compound  space group  case  functional  remark  result  observed
CaSb2  -  (010) film, about 9 Å thick, with Eu for the outermost Ca  DFT-r2SCAN  -  mean density of states in a window of roughly ±0.2 eV centred on EF 0.565 states/eV per atom; degree of spin polarisation around EF 23.00 %; maximum local spin moment 6.824 μB  -
monoclinic SnGeSeS  #6  -  rVV10  -  mass per unit volume 4.912 g cm⁻³; mean nearest-neighbour (NN) spacing 2.623 angstrom; cell parameter a 4.547 angstrom; unit cell dimension b 3.990 angstrom; unit-cell parameter c 11.27 angstrom; ∠(a, c) of the conventional cell 90.42 °  -
GaAl2  -  (001) surface slab, roughly 9 Å in thickness, a {111} face of the cubic parent, outermost aluminum substituted with tin  DFT-PBE  -  mean nearest-neighbour (NN) spacing 2.827 angstrom; thickness excluding van der Waals radii 10.23 angstrom; nearest-neighbour distance from a substitution site to the rest of the slab 2.850 angstrom  -
wurtzite indium antimonide(10-10) surface  #186  16.2 Å thick film  DFT-PBE  -  calculated lowest direct band-gap energy E_dir 0.307 eV  bulk InSb (sphalerite, F-43m): band gap = 0.17 eV (300 K, direct)
ilmenite-type zinc metagermanate(11-20) surface  -  5.0 Å thick film  r2SCAN+D3(BJ)  -  E_vac − E_VBM 7.33 eV  -
SnGeBi4Se8  Cm  sheet, 1 layer  HSEsol  -  calculated lowest direct band-gap energy E_dir 0.478 eV  -
tetragonal TaNbN  #129  neutral vacant tantalum site, cell size N_atoms = 24  DFT-PBE  -  mean density of states in a window of roughly ±0.4 eV centred on EF 0.668 states/eV per atom  -
trigonal Cu2ZrP2  #164  -  PET-MAD-S 1.6 (machine-learned potential)  -  ΔHf -0.76 eV per atom  -
MnP2SnSe6  -  sheet  DFT-r2SCAN  -  electron affinity χ 3.96 eV  -
orthorhombic Si2GeO6  #21  -  DFT-PBE  doubtful: it includes the strain energy of another functional's geometry  formation energy referenced to the P6222 phases of SiO2 and GeO2 6.689 meV atom⁻¹  -
monoclinic Ni2GeSi(010) surface  #11  5.0 Å thick film  DFT (LDA)  -  mean density of states in a window of roughly ±0.2 eV centred on EF 0.428 states/eV per atom  -
rhombohedral Cd4S3Te(11-20) surface  #166  3.9 Å thick film  AM05  doubtful: it includes the strain energy of another functional's geometry  γ_surf 0.37 J/m^2  -
hexagonal SrAlSi  #187  neutral vacant strontium site, cell size N_atoms = 24  MS2  -  mean density of states in a window of roughly ±0.4 eV centred on EF 0.347 states/eV per atom  -
monoclinic SnGeS3Se  #12  arsenic dopant on a sulfur site (next to 1 Ge and 2 Sn), substituted fraction x = 1/12  DFT-r2SCAN  -  substitution energy 1.73 eV  -
tetragonal lithium thiophosphate (Li3PS4)  #121  (100) facet, 5.5 Å thick film  DFT-r2SCAN  -  electron affinity χ 2.84 eV  -
monoclinic PdSeS  #14  neutral vacant sulfur site, cell size N_atoms = 24  r2SCAN+rVV10  -  calculated energy gap between occupied and unoccupied states 0.050 eV  -